DFT results

| crystal | system | functional | remark | oxygen-17 quadrupolar coupling C_Q [MHz] | η (EFG) |
|---|---|---|---|---|---|
| a-InGaZnO4 model prepared by cooling at 270 K/ps | O atom (bonded to 1 In, 1 Ga and 2 Zn; 2.31 Å from the defect) at an O vacancy (charge 0; the missing O was bonded to 1 In and 2 Ga; nearest metals Ga at 1.4 Å, Ga at 1.5 Å, In at 2.3 Å, In at 3.3 Å and In at 3.7 Å) | DFT-r2SCAN | such values missed their lab check; a learned potential made the glass; includes a lasting rearrangement of the glass | -0.95 | 0.44 |